Relaxed structures from a DFT study of these cases:
- MoCl5 adsorbed on a full inhibitor layer of 3-hexyne (bound by hexyne → C6H9* + H*; 2.6 per nm²) on bare C54-TiSi2(001)
- MoCl5 adsorbed on a full inhibitor layer of 3-hexyne (bound by hexyne → C6H9* + H*; 2.6 per nm²), less one molecule per cell, on bare C54-TiSi2(001)

They can include metastable forms and reference structures, such as a clean host or a free molecule. Learned potentials proposed many of the starting structures, and made any amorphous part.

A slab (C24Cl5H40MoSi64Ti32, net moment 2.2 μB), relaxed in r2SCAN+rVV10 with the first 48 atoms held:
166
Lattice="12.5473 0 0 -1.763 12.492 0 0 0 27.5" pbc="T T F"
Si 4.962 0.254 6
Ti 2.242 0.781 6
Si 12.07 1.307 6
Si 9.447 1.816 6
Ti 6.727 2.342 6
Si 4.008 2.869 6
Si 1.384 3.377 6
Ti 11.212 3.904 6
Si 8.493 4.43 6
Si 5.869 4.939 6
Ti 3.15 5.465 6
Si 0.43 5.992 6
Si 10.354 6.5 6
Ti 7.634 7.027 6
Si 4.915 7.553 6
Si 2.292 8.062 6
Ti -0.428 8.588 6
Si 9.4 9.115 6
Si 6.776 9.623 6
Ti 4.057 10.15 6
Si 1.338 10.676 6
Si -1.286 11.184 6
Ti 8.542 11.711 6
Si 5.822 12.238 6
Ti 0 0 8.127
Si 9.828 0.527 8.127
Si 7.204 1.035 8.127
Ti 4.485 1.562 8.127
Si 1.765 2.088 8.127
Si 11.689 2.596 8.127
Ti 8.97 3.123 8.127
Si 6.25 3.65 8.127
Si 3.627 4.158 8.127
Ti 0.907 4.684 8.127
Si 10.735 5.211 8.127
Si 8.112 5.719 8.127
Ti 5.392 6.246 8.127
Si 2.673 6.773 8.127
Si 0.049 7.281 8.127
Ti 9.877 7.808 8.127
Si 7.158 8.334 8.127
Si 4.534 8.842 8.127
Ti 1.815 9.369 8.127
Si -0.905 9.896 8.127
Si 9.019 10.404 8.127
Ti 6.299 10.931 8.127
Si 3.58 11.457 8.127
Si 0.956 11.965 8.127
Si 3.514 0.522 10.231
Si 0.887 1.022 10.25
Ti 10.76 1.559 10.245
Si 0.009 3.648 10.234
Si 4.455 5.159 10.218
Si 1.796 5.713 10.246
Si 10.831 8.845 10.241
Ti 0.02 10.922 10.238
Ti 6.253 0.038 10.321
Si 8.006 2.142 10.307
Si 5.391 2.614 10.323
Ti 2.66 3.123 10.265
Si 9.921 4.2 10.259
Ti -0.845 6.245 10.293
Si 6.367 7.228 10.318
Ti 3.611 7.8 10.259
Si 0.939 8.339 10.278
Ti 8.1 9.349 10.292
Si 5.385 9.891 10.269
Si 2.769 10.36 10.308
Si 9.842 11.484 10.294
Si 7.205 11.972 10.289
Ti 7.188 4.697 10.352
Si 8.96 6.75 10.361
Si 3.884 6.284 12.224
Si 3.004 1.668 12.304
Si 10.396 2.999 12.272
Si -0.263 4.781 12.331
Si -0.386 12.236 12.336
Si 11.017 0.287 12.413
Ti 8.429 0.811 12.425
Ti 0.39 2.258 12.366
Si 2.159 4.474 12.422
Ti 1.405 7.067 12.402
Si 11.311 7.751 12.359
Si 8.894 8.092 12.43
Si 0.414 9.616 12.366
Ti 10.411 10.2 12.401
Si 7.782 10.703 12.394
Si 4.903 11.156 12.37
Ti 2.217 11.665 12.415
Si 5.398 1.231 12.508
Si 8.03 3.51 12.451
Ti 4.652 3.804 12.477
Si 6.26 5.855 12.454
Ti 6.031 8.629 12.452
Si 3.432 9.05 12.478
Ti 9.707 5.5 12.573
H 5.652 11.976 13.514
H 4.959 0.094 13.649
H 6.98 9.968 13.553
C 12.325 0.673 13.738
C 7.446 2.331 13.741
H 3.062 4.009 13.673
C 2.084 8.719 13.746
C -1.479 11.806 13.849
C 5.999 2.359 13.889
C 6.655 7.014 13.881
C 7.97 7.543 13.944
C 1.438 10.037 13.855
H 9.106 1.007 14.296
H 0.059 2.729 14.42
H 1.708 6.657 14.409
H 4.65 6.831 14.51
C 5.513 7.494 14.565
C 1.67 11.096 14.709
H 0.914 11.874 14.743
C -0.068 1.687 14.841
C 8.375 1.769 14.774
C 5.278 3.03 14.841
C 1.931 7.692 14.831
C 10.799 10.871 14.818
H 4.217 2.807 14.938
H -1.142 9.97 14.877
Cl 10.276 5.27 14.96
H 9.099 2.513 15.124
H 2.064 1.591 15.223
H 9.598 8.13 15.203
H 2.878 7.487 15.339
C 8.504 8.081 15.264
H 11.549 1.81 15.412
H -0.158 7.848 15.41
H 8.183 9.121 15.375
H 3.63 10.716 15.516
H 6.977 0.332 15.603
H 4.455 9.043 15.555
H 8.905 11.576 15.557
H 6.9 4.185 15.666
C 5.388 8.497 15.679
H 6.195 9.226 15.71
C 1.126 1.425 15.761
C 0.834 8.002 15.842
C 2.667 11.122 15.828
C 7.734 1.039 15.945
C 5.866 3.916 15.894
Cl 0.938 4.718 15.908
C 9.839 11.146 15.939
H 5.28 4.833 15.991
H 1.126 0.398 16.123
H 0.9 9.033 16.184
H 2.834 12.148 16.161
H 8.491 0.493 16.511
H 7.071 6.962 16.479
C 8.11 7.274 16.503
H 9.605 10.24 16.494
H 7.266 1.748 16.626
H 1.115 2.092 16.62
H 8.713 6.376 16.584
H 0.919 7.35 16.706
H 5.334 8.012 16.661
H 2.329 10.545 16.696
H 10.241 11.868 16.658
H 5.847 3.434 16.877
Mo 11.573 4.666 17.21
H 8.268 7.865 17.407
Cl 9.889 3.135 17.535
Cl 11.107 6.713 18.044
Cl 0.207 3.905 19.023

A slab (C24Cl5H40MoSi64Ti32, net moment 1 μB), relaxed in r2SCAN+rVV10 with the first 48 atoms held:
166
Lattice="12.5473 0 0 -1.763 12.492 0 0 0 27.5" pbc="T T F"
Si 4.962 0.254 6
Ti 2.242 0.781 6
Si 12.07 1.307 6
Si 9.447 1.816 6
Ti 6.727 2.342 6
Si 4.008 2.869 6
Si 1.384 3.377 6
Ti 11.212 3.904 6
Si 8.493 4.43 6
Si 5.869 4.939 6
Ti 3.15 5.465 6
Si 0.43 5.992 6
Si 10.354 6.5 6
Ti 7.634 7.027 6
Si 4.915 7.553 6
Si 2.292 8.062 6
Ti -0.428 8.588 6
Si 9.4 9.115 6
Si 6.776 9.623 6
Ti 4.057 10.15 6
Si 1.338 10.676 6
Si -1.286 11.184 6
Ti 8.542 11.711 6
Si 5.822 12.238 6
Ti 0 0 8.127
Si 9.828 0.527 8.127
Si 7.204 1.035 8.127
Ti 4.485 1.562 8.127
Si 1.765 2.088 8.127
Si 11.689 2.596 8.127
Ti 8.97 3.123 8.127
Si 6.25 3.65 8.127
Si 3.627 4.158 8.127
Ti 0.907 4.684 8.127
Si 10.735 5.211 8.127
Si 8.112 5.719 8.127
Ti 5.392 6.246 8.127
Si 2.673 6.773 8.127
Si 0.049 7.281 8.127
Ti 9.877 7.808 8.127
Si 7.158 8.334 8.127
Si 4.534 8.842 8.127
Ti 1.815 9.369 8.127
Si -0.905 9.896 8.127
Si 9.019 10.404 8.127
Ti 6.299 10.931 8.127
Si 3.58 11.457 8.127
Si 0.956 11.965 8.127
Si 3.533 0.517 10.194
Si 9.909 4.167 10.227
Si 4.425 5.18 10.243
Ti 3.618 7.814 10.221
Si 10.833 8.872 10.203
Ti 6.275 0.023 10.291
Si 0.869 1.047 10.32
Ti 10.742 1.546 10.256
Si 8.002 2.135 10.291
Si 5.375 2.622 10.347
Ti 2.653 3.123 10.272
Si 0.018 3.661 10.33
Si 1.778 5.751 10.28
Ti -0.864 6.262 10.32
Si 8.958 6.783 10.276
Si 6.347 7.229 10.3
Si 0.943 8.338 10.309
Ti 8.083 9.334 10.269
Si 5.391 9.879 10.253
Si 2.779 10.374 10.272
Ti 0.037 10.948 10.258
Si 9.843 11.464 10.302
Si 7.219 11.954 10.269
Ti 7.18 4.675 10.356
Si 3.928 6.393 12.248
Si 2.989 1.656 12.27
Si 10.398 3.022 12.285
Si 2.16 4.563 12.325
Si 11.326 7.813 12.287
Si 4.904 11.125 12.347
Si 10.979 0.243 12.434
Ti 8.4 0.774 12.406
Si 5.555 1.18 12.43
Ti 9.541 5.553 12.366
Si 6.277 5.871 12.438
Si 8.894 8.149 12.376
Ti 5.942 8.576 12.427
Si 3.394 9.036 12.437
Si 0.493 9.633 12.364
Ti 10.424 10.201 12.386
Si 7.744 10.641 12.388
Ti 2.238 11.665 12.357
Si -0.368 12.219 12.378
Si 8.05 3.465 12.469
Si -0.448 4.773 12.456
Ti 0.415 2.309 12.618
Ti 4.67 3.833 12.568
Ti 1.375 7.048 12.57
H 3.654 2.492 13.4
H 4.781 0.233 13.535
H 6.936 9.854 13.529
H 5.643 11.957 13.501
C 8.381 6.947 13.693
C 7.469 2.303 13.776
C 6.944 6.923 13.826
C 6.028 2.224 13.936
C 1.652 10.034 13.882
C -1.447 11.755 13.908
C 11.963 0.376 14.021
C 2.401 8.802 13.995
H 9.184 1.006 14.173
H 10.107 5.778 14.338
Mo 1.021 4.645 14.55
C -1.446 10.564 14.645
C 1.778 11.209 14.637
C 8.435 1.695 14.738
Cl 0.206 6.941 14.72
H 5.091 7.333 14.721
C 6.148 7.583 14.732
H -0.523 10.001 14.696
H 0.916 11.866 14.701
Cl 1.551 2.3 14.776
Cl 3.571 4.826 14.782
C 9.3 6.456 14.77
H 4.278 2.176 15.112
H 9.16 2.436 15.088
C 5.323 2.47 15.074
H 9.935 7.239 15.193
Cl 11.361 3.942 15.288
H 3.159 7.275 15.293
C 11.352 0.659 15.379
H 10.852 1.618 15.35
H 8.044 4.829 15.403
C 2.905 8.335 15.355
H 9.07 10.361 15.391
H 3.853 8.851 15.54
H 3.76 10.983 15.481
H 8.806 12.399 15.524
H 6.962 0.369 15.64
C 10.096 10.145 15.686
C 2.799 11.441 15.72
H 4.727 0.021 15.842
H 7.685 8.629 15.807
H 10.177 9.068 15.839
C 7.913 0.836 15.889
C 8.617 5.64 15.856
C 6.622 8.401 15.889
H 6.072 9.345 15.956
H 8.624 0.042 16.117
C 5.832 3.076 16.333
H 6.867 3.403 16.258
H 7.931 6.253 16.437
H 1.18 9.24 16.379
H 0.605 0.033 16.481
H 9.358 5.209 16.528
C 12.267 0.657 16.613
H 5.205 3.928 16.606
C 1.995 8.544 16.581
H 10.273 10.613 16.661
H 2.468 11.054 16.686
H 7.785 1.426 16.793
H 0.051 1.666 16.849
H 6.452 7.878 16.836
H 1.56 7.601 16.904
Cl 1.351 4.842 16.954
H 5.747 2.361 17.158
H 2.574 8.941 17.415
H 11.716 0.28 17.477

A slab (C18Cl5H30MoSi64Ti32, net moment 0.8 μB), relaxed in r2SCAN+rVV10 with the first 48 atoms held:
150
Lattice="12.5473 0 0 -1.763 12.492 0 0 0 25" pbc="T T F"
Si 4.962 0.254 6
Ti 2.242 0.781 6
Si 12.07 1.307 6
Si 9.447 1.816 6
Ti 6.727 2.342 6
Si 4.008 2.869 6
Si 1.384 3.377 6
Ti 11.212 3.904 6
Si 8.493 4.43 6
Si 5.869 4.939 6
Ti 3.15 5.465 6
Si 0.43 5.992 6
Si 10.354 6.5 6
Ti 7.634 7.027 6
Si 4.915 7.553 6
Si 2.292 8.062 6
Ti -0.428 8.588 6
Si 9.4 9.115 6
Si 6.776 9.623 6
Ti 4.057 10.15 6
Si 1.338 10.676 6
Si -1.286 11.184 6
Ti 8.542 11.711 6
Si 5.822 12.238 6
Ti 0 0 8.127
Si 9.828 0.527 8.127
Si 7.204 1.035 8.127
Ti 4.485 1.562 8.127
Si 1.765 2.088 8.127
Si 11.689 2.596 8.127
Ti 8.97 3.123 8.127
Si 6.25 3.65 8.127
Si 3.627 4.158 8.127
Ti 0.907 4.684 8.127
Si 10.735 5.211 8.127
Si 8.112 5.719 8.127
Ti 5.392 6.246 8.127
Si 2.673 6.773 8.127
Si 0.049 7.281 8.127
Ti 9.877 7.808 8.127
Si 7.158 8.334 8.127
Si 4.534 8.842 8.127
Ti 1.815 9.369 8.127
Si -0.905 9.896 8.127
Si 9.019 10.404 8.127
Ti 6.299 10.931 8.127
Si 3.58 11.457 8.127
Si 0.956 11.965 8.127
Si 3.552 0.488 10.186
Si 9.922 4.194 10.231
Si 1.814 5.726 10.234
Ti -0.841 6.249 10.235
Ti 3.611 7.803 10.234
Ti 6.277 0.016 10.304
Si 0.868 1.018 10.299
Ti 10.752 1.572 10.316
Si 5.418 2.585 10.321
Ti 2.679 3.118 10.307
Si 0.012 3.645 10.284
Si 4.441 5.194 10.256
Si 8.978 6.764 10.288
Si 6.357 7.223 10.31
Si 0.927 8.344 10.278
Si 10.832 8.879 10.252
Ti 8.084 9.33 10.269
Si 5.382 9.901 10.29
Si 2.76 10.365 10.291
Ti 0.03 10.938 10.257
Si 9.852 11.44 10.262
Si 7.219 11.974 10.273
Si 8.004 2.12 10.381
Ti 7.204 4.667 10.369
Si 3.01 1.528 12.247
Si 11.141 0.129 12.329
Si 10.451 3.105 12.341
Si -0.326 4.881 12.335
Si 3.972 6.4 12.288
Si 11.341 7.693 12.328
Si 7.655 10.661 12.321
Si 5.447 1.201 12.397
Si 2.178 4.533 12.41
Ti 9.609 5.559 12.421
Ti 1.399 7.05 12.396
Si 8.936 8.115 12.369
Ti 5.94 8.566 12.437
Si 3.381 9.054 12.436
Si 0.378 9.609 12.37
Si 4.848 11.198 12.432
Ti 2.144 11.635 12.373
Si -0.531 12.293 12.396
Ti 0.438 2.281 12.537
Si 8.073 3.436 12.544
Ti 4.671 3.816 12.487
Si 6.33 5.866 12.462
Ti 10.376 10.226 12.497
Ti 8.476 0.698 12.554
H 6.929 9.832 13.493
H 3.118 4.078 13.644
H 5.534 11.976 13.626
C 8.43 6.98 13.747
C 2.09 8.66 13.75
C 5.98 2.288 13.839
C 6.987 6.921 13.874
C 1.493 9.991 13.856
C 7.408 2.434 13.962
H 10.045 5.667 14.426
H 1.723 6.589 14.367
Mo 12.286 0.224 14.51
Cl 11.509 2.592 14.56
H 4.047 2.321 14.707
C 4.992 2.85 14.652
C 1.761 11.019 14.723
H 1.105 11.89 14.727
Cl 1.752 1.666 14.827
C 9.407 6.549 14.807
H 5.121 7.346 14.764
C 1.984 7.607 14.817
C 6.181 7.607 14.759
Cl 7.996 12.479 14.78
Cl 10.556 10.263 14.875
H 10.178 7.306 14.981
H 2.958 7.372 15.264
C 7.958 2.543 15.38
H 9.045 2.482 15.359
H 5.878 4.683 15.388
H -0.029 8.117 15.43
C 5.182 3.905 15.708
H 7.67 8.847 15.699
H 3.466 10.117 15.667
H 7.726 3.523 15.804
C 2.779 10.954 15.817
H 7.522 0.475 15.911
H 4.222 4.383 15.916
C 0.935 7.885 15.887
C 6.643 8.512 15.857
H 6.007 9.398 15.923
H 3.359 11.879 15.861
H 7.908 5.509 15.989
C 8.831 6.069 16.135
C 7.41 1.475 16.329
H 6.351 1.622 16.542
H 0.812 7.018 16.538
H 1.222 8.739 16.499
H 5.552 3.498 16.656
H 9.543 5.426 16.653
H 8.613 6.92 16.776
H 6.588 8.013 16.831
H 2.301 10.834 16.796
Cl 12.196 0.328 16.908
H 7.956 1.5 17.274

A slab (C18Cl5H30MoSi64Ti32, net moment 0.8 μB), relaxed in r2SCAN+rVV10 with the first 48 atoms held:
150
Lattice="12.5473 0 0 -1.763 12.492 0 0 0 25" pbc="T T F"
Si 4.962 0.254 6
Ti 2.242 0.781 6
Si 12.07 1.307 6
Si 9.447 1.816 6
Ti 6.727 2.342 6
Si 4.008 2.869 6
Si 1.384 3.377 6
Ti 11.212 3.904 6
Si 8.493 4.43 6
Si 5.869 4.939 6
Ti 3.15 5.465 6
Si 0.43 5.992 6
Si 10.354 6.5 6
Ti 7.634 7.027 6
Si 4.915 7.553 6
Si 2.292 8.062 6
Ti -0.428 8.588 6
Si 9.4 9.115 6
Si 6.776 9.623 6
Ti 4.057 10.15 6
Si 1.338 10.676 6
Si -1.286 11.184 6
Ti 8.542 11.711 6
Si 5.822 12.238 6
Ti 0 0 8.127
Si 9.828 0.527 8.127
Si 7.204 1.035 8.127
Ti 4.485 1.562 8.127
Si 1.765 2.088 8.127
Si 11.689 2.596 8.127
Ti 8.97 3.123 8.127
Si 6.25 3.65 8.127
Si 3.627 4.158 8.127
Ti 0.907 4.684 8.127
Si 10.735 5.211 8.127
Si 8.112 5.719 8.127
Ti 5.392 6.246 8.127
Si 2.673 6.773 8.127
Si 0.049 7.281 8.127
Ti 9.877 7.808 8.127
Si 7.158 8.334 8.127
Si 4.534 8.842 8.127
Ti 1.815 9.369 8.127
Si -0.905 9.896 8.127
Si 9.019 10.404 8.127
Ti 6.299 10.931 8.127
Si 3.58 11.457 8.127
Si 0.956 11.965 8.127
Si 3.55 0.489 10.186
Si 9.921 4.194 10.231
Si 1.813 5.727 10.235
Ti -0.842 6.25 10.234
Ti 3.612 7.803 10.235
Ti 6.275 0.018 10.303
Si 0.868 1.019 10.299
Ti 10.751 1.573 10.317
Si 5.416 2.586 10.322
Ti 2.678 3.119 10.307
Si 0.012 3.646 10.284
Si 4.441 5.194 10.255
Si 8.978 6.764 10.288
Si 6.357 7.223 10.311
Si 0.927 8.345 10.279
Si 10.833 8.878 10.253
Ti 8.084 9.33 10.271
Si 5.382 9.903 10.292
Si 2.759 10.366 10.291
Ti 0.029 10.939 10.257
Si 9.852 11.439 10.262
Si 7.219 11.974 10.274
Si 8.004 2.121 10.38
Ti 7.205 4.669 10.367
Si 3.01 1.53 12.249
Si 11.145 0.13 12.331
Si 10.445 3.105 12.341
Si -0.332 4.882 12.333
Si 3.972 6.398 12.288
Si 11.341 7.69 12.33
Si 7.662 10.661 12.322
Si 5.447 1.203 12.399
Si 2.172 4.534 12.411
Ti 9.604 5.557 12.422
Ti 1.399 7.051 12.398
Si 8.936 8.116 12.372
Ti 5.941 8.567 12.438
Si 3.383 9.053 12.438
Si 0.378 9.61 12.371
Si 4.845 11.201 12.432
Ti 2.143 11.637 12.372
Si -0.53 12.295 12.395
Ti 0.436 2.283 12.537
Si 8.066 3.439 12.54
Ti 4.668 3.818 12.489
Si 6.333 5.865 12.46
Ti 10.377 10.226 12.5
Ti 8.478 0.701 12.554
H 6.929 9.838 13.493
H 3.113 4.076 13.642
H 5.538 11.975 13.625
C 5.979 2.292 13.842
C 8.429 6.988 13.752
C 2.091 8.662 13.751
C 6.985 6.922 13.874
C 1.495 9.994 13.856
C 7.407 2.438 13.961
H 10.022 5.648 14.429
H 1.714 6.592 14.367
Mo 12.29 0.227 14.513
Cl 11.518 2.597 14.562
H 4.048 2.328 14.713
C 4.99 2.859 14.652
C 1.764 11.022 14.721
H 1.108 11.893 14.726
Cl 9.76 0.004 14.777
Cl 1.758 1.664 14.83
C 9.406 6.547 14.807
H 5.115 7.341 14.757
C 1.983 7.609 14.818
C 6.173 7.605 14.756
Cl 10.545 10.267 14.878
H 10.193 7.291 14.964
H 9.049 2.505 15.35
H 2.957 7.367 15.259
C 7.962 2.563 15.376
H 5.866 4.704 15.374
H -0.024 8.135 15.441
C 5.182 3.92 15.703
H 7.65 8.857 15.699
H 3.48 10.131 15.655
H 7.728 3.548 15.79
C 2.786 10.961 15.812
H 7.526 0.499 15.922
H 4.219 4.388 15.92
C 0.939 7.891 15.893
C 6.628 8.509 15.859
H 5.98 9.387 15.931
H 3.359 11.891 15.856
H 7.891 5.567 16.022
C 8.836 6.094 16.147
C 7.422 1.501 16.337
H 0.811 7.022 16.539
H 1.238 8.739 16.508
H 6.367 1.652 16.563
H 5.566 3.521 16.649
H 9.533 5.431 16.66
H 8.66 6.958 16.786
H 6.582 8.004 16.83
H 2.315 10.835 16.793
Cl 12.198 0.334 16.91
H 7.982 1.529 17.274
